According to PET-OMat-S (machine-learned potential), Sr3Pd7Al2 (R-3m, no. 166) has a G_Hill of 32.04 GPa, an E_Hill of 84.66 GPa, a single-crystal elastic constant C11 of 121.8 GPa, a single-crystal elastic constant C12 of 54.25 GPa, a single-crystal elastic constant C13 of 55.99 GPa and a single-crystal elastic constant C33 of 135.3 GPa.

At the MACE-MPA-0 (machine-learned potential) level, RbK2Ag3C6 (C2/m) shows a G_Hill of 18.18 GPa, an E_Hill of 46.71 GPa, a highest Gamma-point phonon wavenumber of the calculated cell of 1925 1/cm, a mixing enthalpy with respect to P4/mmm KAgC2 and P4/mmm RbAgC2 of 2.308 meV atom⁻¹, a VRH Poisson's ratio of 0.285 and a polycrystalline P-wave velocity of 4.479 km s⁻¹.

At the PET-MAD-S 1.6 (machine-learned potential) level, Mg2Pb2Se3Te (P1) shows a G_Hill of 19.42 GPa, an E_Hill of 50.26 GPa, a VRH Poisson's ratio of 0.294, a polycrystalline P-wave velocity of 3.232 km s⁻¹, an aggregate shear-wave velocity VS of 1.746 km s⁻¹ and an elastic Debye temperature θD of 193.5 K.

According to PET-OMAD-S (machine-learned potential), Sc2ZrAlSi (P4/mmm, no. 123) has a G_Hill of 43.62 GPa, an E_Hill of 107.9 GPa, a single-crystal elastic constant C11 of 191.4 GPa, a single-crystal elastic constant C12 of 2.28 GPa, a single-crystal elastic constant C13 of 0.89 GPa and a single-crystal elastic constant C33 of 227.1 GPa.

At the MACE-MPA-0 (machine-learned potential) level, In6HgTe4 (P-1, no. 2) shows a G_Hill of 7.63 GPa, an E_Hill of 20.72 GPa, a VRH Poisson's ratio of 0.358, a polycrystalline P-wave velocity of 2.312 km s⁻¹, an aggregate shear-wave velocity VS of 1.088 km s⁻¹ and an elastic Debye temperature θD of 113.9 K.

According to MACE-MPA-0 (machine-learned potential), HfTi7N4 (Imm2) has a G_Hill of 103.4 GPa, an E_Hill of 264.6 GPa, a VRH Poisson's ratio of 0.280, a polycrystalline P-wave velocity of 7.400 km s⁻¹, an aggregate shear-wave velocity VS of 4.094 km s⁻¹ and an elastic Debye temperature θD of 580.9 K.

At the PET-MAD-S 1.6 (machine-learned potential) level, CaIn2SnBi2 (Pmc2_1, no. 26) (remark: doubtful: it relaxed to a cell whose proportions differ from the given one's by over 8%) shows a G_Hill of 8.94 GPa, an E_Hill of 24.62 GPa, a VRH Poisson's ratio of 0.377, a polycrystalline P-wave velocity of 2.488 km s⁻¹, an aggregate shear-wave velocity VS of 1.105 km s⁻¹ and an elastic Debye temperature θD of 118.8 K.

According to r²SCAN, Nb2Mo2Co3 (P3m1) has a G_Hill of 139.4 GPa, an E_Hill of 352.2 GPa, a VRH Poisson's ratio of 0.264, a polycrystalline P-wave velocity of 6.734 km s⁻¹, an aggregate shear-wave velocity VS of 3.816 km s⁻¹ and an elastic Debye temperature θD of 527.4 K.

At the PET-OMAD-S (machine-learned potential) level, ScIrBi (F-43m) shows a G_Hill of 31.52 GPa, an E_Hill of 86.60 GPa, a single-crystal elastic constant C11 of 166.7 GPa, a single-crystal elastic constant C12 of 88.31 GPa, a single-crystal elastic constant C44 of 27.23 GPa and a VRH Poisson's ratio of 0.374.

According to PET-OMat-S (machine-learned potential), Mo5Ag2 (I4/mmm, no. 139) has a G_Hill of 59.00 GPa, an E_Hill of 157.9 GPa, a single-crystal elastic constant C11 of 283.2 GPa, a single-crystal elastic constant C12 of 134.5 GPa, a single-crystal elastic constant C13 of 141.3 GPa and a single-crystal elastic constant C33 of 154.0 GPa.

According to PET-MAD-S 1.6 (machine-learned potential), Ta3NbW4 (Pmmm, no. 47) has a G_Hill of 58.34 GPa, an E_Hill of 157.8 GPa and a VRH Poisson's ratio of 0.352.

At the PET-OMat-S (machine-learned potential) level, ZrTa2WC4 (C2/m, no. 12) shows a G_Hill of 179.8 GPa, an E_Hill of 449.8 GPa, a VRH Poisson's ratio of 0.251, a polycrystalline P-wave velocity of 6.582 km s⁻¹, an aggregate shear-wave velocity VS of 3.798 km s⁻¹ and an elastic Debye temperature θD of 557.7 K.